Computed values

## C15H14O2S [#2]
r²SCAN+rVV10 results
field gradient Vzz (S): 15.4 ×10²¹ V/m²
field gradient's asymmetry (S): 0.48
quadrupole coupling size (S): 25.8 MHz
highest NQR line (S): 13.4 MHz